Formula & System & Method & Remark & Result \\
\hline
clean copper (111) surface & reaction [C6H6N]* + Ru(EtCp)2 → EtCp* + [C6H6N]Ru(EtCp) (Ru(EtCp)2 = bis(ethylcyclopentadienyl)ruthenium) at a full inhibitor layer of aniline (bound by aniline → C6H6N* + ½ H2; 5.4 per nm²), less one molecule per cell,, 1.48 nm² cell, gas at 10 Pa & transition-state theory on rev-vdW-DF2//r2SCAN+rVV10 & not checked against measurements; a higher saddle may lie on the way; a surface atom is drawn up, over an unknown barrier; an inhibitor lifts off the surface, over an unknown barrier; from a constrained structure, not a true saddle; the products lie above the transition state; with estimated vibrations & log10 of the net rate per site in s⁻¹ at 150 °C, for this reaction in the absence of competing ones -40.0; log10 of the net rate per site in s⁻¹ at 250 °C, for this reaction in the absence of competing ones -31.8; log10 of the net rate per site in s⁻¹ at 350 °C, for this reaction in the absence of competing ones -26.3 \\
wurtzite CoO(0001) with 5.7 bridging OH per nm² (a model of cobalt's native oxide) & reaction [C4H9O3P]H* + MoO2Cl2 → [C4H9O3P]MoOCl2(OH)* at a full inhibitor layer of butylphosphonic acid (bound by BuPO3H2 → PC4H10O3* + H*; 2.8 per nm²), 1.40 nm² cell, gas at 10 Pa & transition-state theory on optB88-vdW//r2SCAN+rVV10 & not checked against measurements; a chelated product may be lower; its electronic state is in doubt; the product can fall back, so it assumes a further step that takes 1 s; this method nearly closes the oxide's gap; with estimated vibrations & log10 of the net rate per site in s⁻¹ at 250 °C, for this reaction in the absence of competing ones -2.1; log10 of the net rate per site in s⁻¹ at 400 °C, for this reaction in the absence of competing ones -4.5; log10 of the net rate per site in s⁻¹ at 550 °C, for this reaction in the absence of competing ones -6.0 \\
bare W(110) & reaction Hf(NMe2)4 → C8H23HfN4* + H* (by C-H scission; Hf(NMe2)4 = tetrakis(dimethylamido)hafnium) at a full inhibitor layer of butylsilane (bound by SiH3(nBu) → SiC4H11* + ½ H2; 4.7 per nm²), 1.48 nm² cell, gas at 10 Pa & transition-state theory on rev-vdW-DF2//r2SCAN+rVV10 & not checked against measurements; a product has no bond to the surface, and might desorb; assumes that the H is carried off; with estimated vibrations & log10 of the net rate per site in s⁻¹ at 150 °C, for this reaction in the absence of competing ones -33.1; log10 of the net rate per site in s⁻¹ at 250 °C, for this reaction in the absence of competing ones -28.1; log10 of the net rate per site in s⁻¹ at 350 °C, for this reaction in the absence of competing ones -24.6 \\
amorphous SiO2 film surface with an areal OH density of 4.1/nm² & reaction O-H* + Ta(NtBu)(NMe2)3 → O-Ta(NtBu)(NMe2)2* + HNMe2 (Ta(NtBu)(NMe2)3 = (tert-butylimido)tris(dimethylamido)tantalum) at a full inhibitor layer of (dimethylamino)trimethylsilane (bound by SiMe3(NMe2) + H* → SiC3H9* + C2H7N; 2.8 per nm²), less one molecule per cell,, 1.45 nm² cell & ωB97M-V//r2SCAN+rVV10 & not checked against measurements; includes a rearrangement of the surface; one patch of a glass that a learned potential made; the slab has a lower form & ETS(inhibited) − ETS(uninhibited), each at its best site 0.45 eV \\
clean TiN(100) surface & reaction [C3H4F3S]* + MoCl5 → Cl* + [C3H4F3S]MoCl4 at a full inhibitor layer of CF3C2H4SH (bound by CF3C2H4SH → C3H4SF3* + ½ H2; 5.6 per nm²), 1.78 nm² cell, gas at 10 Pa & transition-state theory on rev-vdW-DF2//r2SCAN+rVV10 & not checked against measurements; from a constrained structure, not a true saddle; the top may be a constrained point on the way into the layer; with estimated vibrations & activation energy for reaction out of the adsorbed state from the Arrhenius equation at 400 °C 4.18 eV; common logarithm of the forward reaction rate coefficient (per second, from the adsorbed state) at 400 °C -20.5; log10 of the reaction probability per surface collision at 400 °C -36.3 \\
amorphous HfO2 film surface with an areal OH density of 6.7/nm² & reaction HfCl4 → HfCl3* + Cl* at a full inhibitor layer of 1,2,4-triazole (bound by triazole + OH* → C2H2N3* + H2O; 4.2 per nm²), less one molecule per cell,, 1.19 nm² cell & HSE06-D3(BJ)//r2SCAN+rVV10 & not checked against measurements; one patch of a glass that a learned potential made & ΔE_rxn (separated reactants → adsorbed products) -1.67 eV \\
OH/H-terminated Si0.5Ge0.5(100) (Si-OH and Ge-H on every dimer, alternating from side to side along the row) & reaction O-H* + Ru(tmm)(CO)3 → O-Ru(CO)3(tmm·H)* (Ru(tmm)(CO)3 = tricarbonyl(trimethylenemethane)ruthenium), 1.22 nm² cell, gas at 10 Pa & transition-state theory on optB88-vdW//r2SCAN+rVV10 & r2SCAN+rVV10 missed its lab check on sticking probabilities; a lower path may exist; one random arrangement of the alloy; the product can fall back, so it assumes a further step that takes 1 s; the saddle covers only part of the step; the saddle may be that of another motion & log10 of the net rate per site in s⁻¹ at 150 °C, for this reaction in the absence of competing ones -5.7; log10 of the net rate per site in s⁻¹ at 250 °C, for this reaction in the absence of competing ones -7.3; log10 of the net rate per site in s⁻¹ at 350 °C, for this reaction in the absence of competing ones -8.5; log10 of the net rate per site in s⁻¹ at 450 °C, for this reaction in the absence of competing ones -9.3 \\
H-terminated Ge(100)-(2×1), one H per surface dimer atom & reaction Ge-H* + Si2H6 → Ge-SiH3* + SiH4, 1.28 nm² cell, gas at 10 Pa & transition-state theory on optB88-vdW//r2SCAN+rVV10 & r2SCAN+rVV10 missed its lab check on sticking probabilities; other bonds change too; with estimated vibrations & common logarithm of the forward reaction rate coefficient (per second, from the adsorbed state) at 250 °C -4.0 \\
hydroxylated monoclinic ZrO2(-111), with 4.5 bridging OH per nm², carrying the product of Ru(chd)(CO)3 → Ru(chd)(CO)2* + CO & reaction Ru(chd)(CO)2* + H2 → RuH(CO)2(chd·H)*, 1.33 nm² cell, gas at 10 Pa & transition-state theory on optB88-vdW//r2SCAN+rVV10 & not checked against measurements; other bonds change too; the adsorbed and transition states count from slightly different forms of the surface; the reference surface relaxed to a lower form; the saddle may be that of another motion; with estimated vibrations & common logarithm of the forward reaction rate coefficient (per second, from the adsorbed state) at 250 °C 3.9 \\
amorphous Si3N4 with 4.3 NH2 and 4.3 NH per nm², carrying the product of RuCpEt(CO)2 → RuC9H10O2* (with new covalent bonds) & reaction Ru(C5H5)Et(CO)2* + H2 → RuHEt(CO)2* + CpH, 1.16 nm² cell & HSE06-D3(BJ)//r2SCAN+rVV10 & not checked against measurements; its edge-sharing tetrahedra may be unusually reactive; one patch of a glass that a learned potential made; the reference surface relaxed to a lower form; the slab has a lower form & activation energy from the adsorbed state 1.82 eV; apparent barrier (transition state vs. separated reactants) 1.71 eV; ΔE_rxn (separated reactants → adsorbed products) 1.14 eV; ΔEr for non-interacting reactants going to non-interacting products 1.90 eV; product desorption energy 0.76 eV \\
clean molybdenum (110) surface & reaction C6H5S* + H2 → PhSH + H* at a full inhibitor layer of benzenethiol (bound by PhSH → C6H5S* + ½ H2; 2.0 per nm²), 1.54 nm² cell & r2SCAN+rVV10 & the saddle covers only an earlier part of the step; the saddle may be that of another motion & H–S separation at the saddle point for the bond that forms 3.65 Å; interatomic H–H distance at the TS for a bond that breaks 0.76 Å; S-Mo interatomic distance at the TS geometry (min. of 3 bonds broken in the reaction) 2.45 Å; longest sulfur–molybdenum distance in the transition state among the 3 such bonds broken in the reaction 2.73 Å; C-Mo interatomic distance at the TS geometry (min. of 9 bonds broken in the reaction) 2.15 Å; longest carbon–molybdenum distance in the transition state among the 9 such bonds broken in the reaction 2.65 Å \\
clean ruthenium (0001) surface & reaction Ru(tmm)(CO)3 → Ru(tmm)(CO)3* (between the inhibitors; Ru(tmm)(CO)3 = tricarbonyl(trimethylenemethane)ruthenium) at a full inhibitor layer of acetone (bound by acetone → C3H5O* + ½ H2; 4.4 per nm²), less one molecule per cell,, 1.57 nm² cell, gas at 10 Pa & transition-state theory on optB88-vdW//r2SCAN+rVV10 & not checked against measurements; a lower path may exist; from a constrained structure, not a true saddle; the inhibitors move aside, over an unknown barrier; the top may be a constrained point on the way into the layer; with estimated vibrations & activation energy for reaction out of the adsorbed state from the Arrhenius equation at 250 °C 0.73 eV; common logarithm of the forward reaction rate coefficient (per second, from the adsorbed state) at 250 °C 5.8; common logarithm of the rate coefficient for the reverse process (per second) at 250 °C -7.5; log10 of the reaction probability per surface collision at 250 °C -3.6 \\
Cl-terminated Si(100)-(2×1), one Cl per surface dimer atom & reaction Cl* + MoOCl4 → MoOCl5* (bound by one of its O in the place of that Cl), 1.18 nm² cell & HSE06-D3(BJ)//r2SCAN+rVV10 with a ωB97M-V cluster correction & r2SCAN+rVV10 missed its lab check on barriers & apparent barrier (transition state vs. separated reactants) 0.78 eV \\
clean iridium (111) surface & reaction HfCp(NMe2)3 → C11H22HfN3* + H* (by C-H scission; HfCp(NMe2)3 = (cyclopentadienyl)tris(dimethylamido)hafnium), 1.02 nm² cell & r2SCAN+rVV10 & not checked against measurements & ΔE_rxn (separated reactants → adsorbed products) -3.74 eV \\
amorphous MoO3, OH coverage 4.1 nm⁻² (native MoOx model) & reaction Ru(tmm)(CO)3 → Ru(tmm)(CO)2* + CO (Ru(tmm)(CO)3 = tricarbonyl(trimethylenemethane)ruthenium) at a full inhibitor layer of ethanol (bound by EtOH + OH* → C2H5O* + H2O; 3.4 per nm²), less one molecule per cell,, 1.46 nm² cell & rev-vdW-DF2//r2SCAN+rVV10 & not checked against measurements; from a constrained structure, not a true saddle; one patch of a glass that a learned potential made & apparent barrier (transition state vs. separated reactants) 0.98 eV; activation energy from the adsorbed state 1.54 eV; ETS(inhibited) − ETS(uninhibited), each at its best site 0.12 eV \\
bare cubic TaN(100), distorted & reaction SiMe3(NMe2) → C5H14NSi* + H* (by C-H scission, on the surface's metal atoms; SiMe3(NMe2) = (dimethylamino)trimethylsilane), 1.54 nm² cell, gas at 10 Pa & transition-state theory on optB88-vdW//r2SCAN+rVV10 & r2SCAN+rVV10 missed its lab check on sticking probabilities; a structure isn't fully relaxed; its electronic state is in doubt; the ideal slab's distortion is peculiar to this cell & activation energy for reaction out of the adsorbed state from the Arrhenius equation at 250 °C 0.62 eV; common logarithm of the forward reaction rate coefficient (per second, from the adsorbed state) at 250 °C 6.5; common logarithm of the rate coefficient for the reverse process (per second) at 250 °C -4.9; log10 of the reaction probability per surface collision at 250 °C -2.5 \\